Simulation summary

formula & symmetry & theory & result \\
\hline
NaPd3S4 & Pm-3n & DFT-r2SCAN & formation energy -0.5 eV/atom \\
AlBeLa₃S₇ & P6₃, hexagonal & DFT-r2SCAN & magnetic moment 0.0 μB/atom \\